AlGa₂Ni₃ (110) surface [P4/mmm, no. 123], 4.0 Å thick; r2SCAN+rVV10; work function φ 4.92 eV
Ni₈P [I4/mmm, no. 139]; r²SCAN (remark: doubtful); incompressibility 219 GPa
CuPt₂Y [I4/mmm, no. 139]; LDA (remark: doubtful: it includes the strain energy of another functional's geometry); E_form -0.73 eV atom⁻¹
ordered Zr₀.₂₅Ti₀.₇₅O₂ [P4̄m2, no. 115], neutral Ti self-interstitial (Tiᵢ), periodic cell with 48 atoms; PBEsol (remark: doubtful: the moment doesn't fit the electron count, so bands are partly filled on this k-mesh); total spin magnetic moment of the cell 0.910 Bohr magnetons; largest atomic spin magnetic moment 0.105 Bohr magnetons
CePtIn [P-62m], (10-10) surface, 19.5 Å film; HSE06; theoretical energy band gap 0.00 eV; vs experiment: bulk CePtIn (P-62m): band gap = 0 eV (a metal, no gap)
CaMgSb [I4/mmm], Sc substituting for Ca, 1 in 18; PET-OMat-S (machine-learned potential); substitutional energy 0.47 eV
CuY₂Mg₃ [R3̄m, no. 166], Ca substituting for Y (Ca_Y), 1-in-8 replacement; r2SCAN+SOC; DOS within ~0.4 eV of EF 0.776 states/eV per atom
K₂H₂VOF₅ [C2/c, no. 15]; SOGGA11; largest atomic spin magnetic moment 1.827 Bohr magnetons
IrCs₂Cl₄Br₂ (100) surface [I4/mmm, no. 139], 11.1 Å thick; r²SCAN; work function φ 6.24 eV
NiRh₂MgC [P4/mmm, no. 123]; MS-PBEl; DOS within ~0.4 eV of EF 0.409 states/eV per atom
Ga2Te5 [I4/m], (101) surface, 15.4 Å film; HSE06; E_vac − E_CBM 4.10 eV
GaBa₄Ge₇ [P6̄m2, no. 187]; r2SCAN+D3(BJ) (remark: doubtful: it includes the strain energy of another functional's geometry); energy relative to the composition-weighted average of BaGa₂ and BaGe₂ in their P6/mmm forms -15.65 meV per atom
Ni₃CoNb₂ [P6₃/mmc, no. 194]; MVS; magnetic moment per atom 0.80 μ_B/atom
CdTl₂Se₂ [Pbam, no. 55]; PBEsol; incompressibility 17 GPa
HgCd₇Se₇Te [P3m1, no. 156], Ga substituting for Cd (Ga_Cd) (site 4 of 7), 4.76% Ga-doped; HSE06; theoretical largest spacing between adjacent energy levels near the Fermi level 0.506 eV; theoretical HOMO-LUMO energy gap ΔEHL 0.000 eV
BaSbAsO6 [P312]; PBEsol; E_form -1.88 eV atom⁻¹